First-principles data

| crystal | symmetry | method | remark | E_f [eV atom⁻¹] |
|---|---|---|---|---|
| Mg4ZnSe5 | R-3m, No. 166 | BEEF-vdW | doubtful: it includes the strain energy of another functional's geometry | -1.06 |
| MgNb3Ir2NiIn2 | Amm2, No. 38 | DFT (r2SCAN) | - | -0.30 |
| AgNi8CuSn2 | P3m1, No. 156 | PET-OMat-S (machine-learned potential) | - | 0.03 |
| HoMn2 | Fd-3m, No. 227 | PET-OMat-S (machine-learned potential) | - | 0.03 |
| Mn5Co6Ga | Cmmm | MACE-MPA-0 (machine-learned potential) | - | -0.12 |
| Na2NiH4 | I4/mmm, No. 139 | optB86b-vdW | - | -0.20 |
| Mg3Hg4Se2Te5 | R3m, No. 160 | BEEF-vdW | - | -0.47 |
| Ni2Cu4Al9 | P-3m1, No. 164 | PET-OMat-S (machine-learned potential) | - | -0.35 |